Simulation summary

HSE06 predicts that the (110) surface of SrCaO2 [P4/mmm] (17.4 Å film) has a CBM depth below vacuum of 0.80 eV.

optB88-vdW gives a free-standing 2D crystal of Ta₃TeI₇ [P6₃mc, hexagonal] (1 layer thick) (remark: doubtful) a CBM depth below vacuum of 4.62 eV.

r2SCAN predicts that InHBr(001) surface [C2/m, monoclinic] (17.9 Å thick) has a CBM depth below vacuum of 2.77 eV.

HSE06 gives the (11-20) surface of Ga3AlP2Sb2 [R3m] (6.1 Å film) a CBM depth below vacuum of 4.69 eV.